Simulation summary

crystal	symmetry	case	method	remark	result
Mg3P8Si4Zn	P1	-	PBEsol	-	orientationally averaged effective hole mass (harmonic average) 0.408 m_0
Cl4GaLi	C2/m	+3% strain applied along the [010] axis	HSE06@PBE	-	calculated band gap 4.42 eV
Al2AsSb	P3m1	-	PET-OMat-S (machine-learned potential)	-	mean atomic volume 26.8 Å3/atom
PbSrZr2O6	Amm2	-	r2SCAN	doubtful	minimum nearest-neighbour distance for Pb 2.334 angstrom
Ba8Bi4FN	C2/m	+0.5% strain applied along the [001] axis	LDA	-	first-shell Bi bond distance (max.) 3.857 angstrom; average lateral strain -0.104 %
Al2As2GaP	P3m1	-1.5% strain applied along the [0001] axis	PBEsol+D3	-	electron effective mass 0.33 m_0
PbSe2Zn	R-3m	under biaxial strain of -2.4% in the (0001) plane	r2SCAN	-	calculated band gap 0.00 eV
Mn2NiZn	P4/mmm	-	AM05	-	density of states within about 0.2 eV of the Fermi energy 0.598 states/eV per atom; mean Fermi speed 2.900 10⁵ m/s; spin polarization around the Fermi energy -47.29 %; maximum site-projected spin moment 3.127 Bohr magnetons
Na3SbO3	I-43m	at 6 GPa	PBE	-	mean atomic volume 14.2 Å3/atom
Ta3Al5	Pmmm	-	PW91	-	density of states within about 0.2 eV of the Fermi energy 0.508 states/eV per atom
Hf3O8Zr	P-42m	-	LDA	-	calculated smallest valence-to-conduction band gap at the same k-point 4.380 eV
BiIn2Ni6Sb	Pmm2	under biaxial strain of +1% in the (100) plane	PET-OMat-S (machine-learned potential)	-	elastic strain energy 1.636 meV/atom; average in-plane normal stress (+ tensile, − compressive) 1.561 GPa